First-principles data

Calculations on Ca3Pt2Au (space group P4/mmm) with LDA yield a computed band gap of 0.0 eV.
Calculations on monoclinic Ag2Au (space group C2/m, no. 12) ((001) biaxial strain, ε = -2.25%) with r²SCAN yield a computed band gap of 0.0 eV.